Task: estimate the TASK result for Co3 Fe2 (P3m1, No. 156) (uniaxial strain ∥ [0001]: -1%).
Answer: mean density of states in a window of roughly ±0.2 eV centred on EF 0.966 states/eV per atom, spin polarization P close to the Fermi level -76.65 % and largest local spin magnetic moment μ_spin 2.802 μ_B